Simulation summary

r²SCAN predicts that MgPb3Ga4O10 [P1, no. 1] has a θD from the mean sound velocity of 300.1 K.
PET-MAD-S 1.6 (machine-learned potential) predicts that TaNb2V2 [Cmcm, no. 63] has a ΔHf of 0.01 eV per atom.
WC predicts that WFe2Ni [P4/mmm] has a density of states within about 0.2 eV of the Fermi energy of 0.712 states/eV per atom, an average vF of 2.892 10⁵ m/s, a spin polarization near EF of -51.46 % and a maximum spin magnetic moment on a single atom of 1.127 μB.
r²SCAN gives BaIr [R-3m, no. 166] a maximum spin magnetic moment on a single atom of 0.525 μB.
SOGGA gives Sr2Mn4PbGe3 [Amm2] a V/N of 19.1 Å^3/atom.
r²SCAN predicts that Cd5MgS4Te2 [Pmm2, no. 25] (remark: doubtful) has an average high-frequency dielectric constant of 5.855 and a polarization-averaged long-wavelength refractive index of 2.420.
PET-MAD-S 1.6 (machine-learned potential) predicts that KAgSbCl6 [C2, no. 5] has a bulk modulus of 16 GPa.
r²SCAN predicts that Mg4RhAg [P4/mmm, no. 123] (under an applied pressure of 1.5 GPa) has a calculated band gap of 0.00 eV.
rev-vdW-DF2 predicts that Mg3Zn3S2Te3Se [Cm] (-1% uniaxial strain along [010]) has a calculated direct band gap of 1.352 eV.
r²SCAN gives MoPt3 [Pmmn] (-1.6% biaxial strain in the (100) plane) a lowest optical phonon frequency at Γ (imaginary shown as negative) of 89.82 1/cm.
GGA-PBEsol predicts that Ta3Rh5 [Cmmm, no. 65] (+1.6% biaxial strain in (001), no Poisson relaxation) has a lowest optical phonon frequency at Γ (imaginary shown as negative) of 95.88 1/cm.
SevenNet-l3i5 (machine-learned potential) predicts that Ta3W2Ni [P4/mmm, no. 123] has a V/N of 16.3 Å^3/atom.
HSE06+D3(BJ) predicts that SnBiTe3 [R-3] has a calculated band gap of 0.46 eV.
r²SCAN gives LaHgSi [P6_3/mmc, no. 194] a ΔHf of -0.62 eV per atom.
GGA-PBEsol gives W2GeSi3 [P4/nmm, no. 129] a lowest optical phonon frequency at Γ (imaginary shown as negative) of 132.4 1/cm, a ρab (phonon-limited, 300 K) of 17.92 μΩ cm, a ρc (phonon-limited, 300 K) of 10.57 μΩ cm, a total EPC strength λ of 0.108 and a 300 K electron mean free path of 32.05 nm.
PET-MAD-S 1.6 (machine-learned potential) predicts that TaNbPd2 [P4mm] has a bulk modulus of 187 GPa.
r2SCAN+SOC predicts that MgGaTlSe2Te2 [C2] (+3% shear strain between [001] and [010]) has an energy difference ΔE with respect to the unstrained lattice of 1.689 meV per atom and a shear stress τ of 0.583 GPa.
optPBE-vdW gives EuRhSi [P4/nmm, no. 129] a ΔHf of -0.84 eV per atom.
r²SCAN predicts that Sr2MnSnO6 [I4/m] (remark: without LO-TO splitting) has a highest-frequency Γ mode without LO–TO splitting of 785 1/cm.
r²SCAN gives Be3ZnSe4 [P-43m, no. 215] a calculated band gap of 3.17 eV.
DFT-LDA gives Bi2ScAlO6 [R3, no. 146] an average electron effective mass of 0.55 mₑ.
GGA-PBEsol predicts that CsRb2TlCl4 [P2/m, no. 10] has a calculated direct band gap of 4.069 eV.
optB88-vdW gives Mn3N [P6_322, no. 182] (remark: not the ground state) a density of states within about 0.2 eV of the Fermi energy of 1.293 states/eV per atom, a spin polarization near EF of 16.40 % and a maximum spin magnetic moment on a single atom of 0.833 μB.
PET-OMat-S (machine-learned potential) gives Mg2HgO3 [Cmcm, no. 63] a GH of 47.09 GPa, a VRH Young's modulus of 125.4 GPa, a Poisson's ratio (Voigt–Reuss–Hill average) of 0.332, a polycrystalline longitudinal sound velocity of 5.176 km s⁻¹, a shear sound speed (polycrystalline) of 2.598 km s⁻¹ and a θD from the mean sound velocity of 381.1 K.